Computed values

With r2SCAN with semicore states, we obtain for a Zn atom (bonded to 4 O at 1.93 to 2.28 Å) in amorphous In-Zn oxide (In:Zn = 1:5) (defect-free, quenched sample 4) (remark: such values missed their lab check; a learned potential made the glass) a nuclear quadrupole coupling constant C_Q of ⁶⁷Zn of 25.5 MHz.
With r2SCAN, we obtain for a Zn atom (bonded to 4 O; 2.44 Å from the defect) at interstitial H (charge +1; as a hydroxyl; nearest metals Zn at 2.4 Å, Zn at 2.4 Å, Zn at 2.6 Å, Ga at 2.7 Å and Zn at 2.7 Å) in amorphous gallium zinc oxide with an atomic Ga:Zn ratio of 1:1 (remark: such values missed their lab check; a learned potential made the glass; includes a lasting rearrangement of the glass) a nuclear quadrupole coupling constant C_Q of ⁶⁷Zn of 16.3 MHz and an EFG tensor asymmetry of 0.62.
With LAK on r2SCAN geometries, we obtain for a Zn atom (bonded to 4 O at 1.90 to 2.06 Å) (the lower in coupling of 2 such) in amorphous indium zinc oxide with an atomic In:Zn ratio of 1:2 (defect-free, quenched sample 5) (remark: such values missed their lab check; a learned potential made the glass) a nuclear quadrupole coupling constant C_Q of ⁶⁷Zn of 18.7 MHz.
Calculations on a Zn atom (bonded to 4 O; 3.86 Å from the defect) at an O vacancy (charge 0; the missing O was bonded to 1 Ga and 2 Zn; nearest metals Ga at 1.5 Å, Zn at 1.5 Å, Zn at 2.2 Å, Zn at 3.2 Å and Zn at 3.6 Å) in amorphous gallium zinc oxide with an atomic Ga:Zn ratio of 1:5 with LAK on r2SCAN geometries (remark: such values missed their lab check; a learned potential made the glass) yield a nuclear quadrupole coupling constant C_Q of ⁶⁷Zn of -21.1 MHz.
With LAK on r2SCAN geometries, we obtain for a Zn atom (bonded to 4 O and 1 H; to 4 O without the defect; 1.76 Å from the defect) at interstitial H (charge -1; as H on metal; nearest metals Zn at 1.7 Å, Zn at 1.8 Å, Zn at 1.9 Å, Zn at 2.4 Å and Ga at 3.1 Å) in In-Ga-Zn oxide (amorphous, 1:3:6 metal atomic ratio) (remark: such values missed their lab check; a learned potential made the glass; usually not the lowest form at this charge; includes a lasting rearrangement of the glass) a nuclear quadrupole coupling constant C_Q of ⁶⁷Zn of -9.5 MHz.
Calculations on a Zn atom (bonded to 4 O at 1.89 to 2.12 Å) in amorphous gallium zinc oxide with an atomic Ga:Zn ratio of 1:2 (defect-free, quenched sample 7) with LAK on r2SCAN geometries (remark: such values missed their lab check; a learned potential made the glass) yield a nuclear quadrupole coupling constant C_Q of ⁶⁷Zn of 21.4 MHz.
Calculations on a Zn atom (bonded to 4 O; 3.63 Å from the defect) at interstitial H (charge -1; as H on metal; nearest metals Zn at 1.7 Å, Zn at 1.7 Å, Zn at 2.5 Å, Zn at 2.7 Å and In at 3.0 Å) in In-Ga-Zn oxide (amorphous, 2:1:3 metal atomic ratio) with HSE06 on r2SCAN geometries (remark: such values missed their lab check; a learned potential made the glass; usually not the lowest form at this charge; includes a lasting rearrangement of the glass) yield a nuclear quadrupole coupling constant C_Q of ⁶⁷Zn of -13.1 MHz.
Calculations on a Zn atom (bonded to 4 O; 2.92 Å from the defect) at interstitial H (charge -1; as a hydroxyl; nearest metals Zn at 2.4 Å, Zn at 2.5 Å, Zn at 2.5 Å, Ga at 2.5 Å and Zn at 2.9 Å) in In-Ga-Zn oxide (amorphous, 1:1:2 metal atomic ratio) with r2SCAN (remark: such values missed their lab check; a learned potential made the glass; it may ionize in a larger cell; metals trap two of the electrons, and in HSE06 such forms are almost never as stable as charge +1) yield a nuclear quadrupole coupling constant C_Q of ⁶⁷Zn of -8.4 MHz and an EFG tensor asymmetry of 0.83.